First-principles data

## c-indium sesquioxide, fluorine interstitial neighboring gallium incorporated on the indium sublattice, charge 0, spin 1/2, on the In site with 6 O at a mean 2.18 Å, about C1 symmetry, nucleus: F with 2 In at 2.11 to 2.14 Å and 1 O at 2.34 Å, part of the defect, 2.34 Å from the atom with the most spin
HSE06 hybrid DFT results
remark: in a test radical the isotropic part was over 25% off the all-electron value
isotropic ¹⁹F hyperfine coupling constant: 97.9 MHz
¹⁹F dipolar hyperfine coupling T (A∥ = A_iso + 2T): 102 MHz